First-principles data

LiAg2IrCl8 (space group P2/m) was studied in r2SCAN+rVV10, where its sizes of spin moments (with spin-orbit coupling, Ag) equals 0.21 μB and its sizes of spin moments (with spin-orbit coupling, Ir) equals 0.17 μB.